First-principles data

Within PBE, Na substituting for Ag (3-fold site) in Ag5Pb2O6 in P-31m (1 in 10) (remark: doubtful: it includes the strain energy of another functional's geometry) is found to have an energy of substitution of -2.38 eV.

Within r2SCAN, a Mn-for-Si substitution (Mn_Si) in zinc-blende Si0.5Ge0.5 in F-43m (1 of 16 replaced) is found to have an energy of substitution of 1.59 eV.

Within SevenNet-0 (machine-learned potential), Zr substituting for Nb in C15 NbCo2 in Fd-3m (1 in 8) is found to have an energy of substitution of -0.32 eV.

A Sr-for-K substitution (Sr_K) in high-pressure rhombohedral ClKO3 (1 of 7 replaced) was studied in PBEsol, where its energy of substitution equals 0.48 eV.